{"formula": "TlAlF4 (thallium tetrafluoroaluminate)", "sg": "I4/mcm", "case": "biaxially strained by -0.75% in the (110) plane", "xc": "PBE", "electron effective mass m* [m_e]": 0.53}
{"formula": "HfS2 (hafnium disulphide)", "sg": "Pca21", "xc": "LDA", "electron effective mass m* [m_e]": 0.79}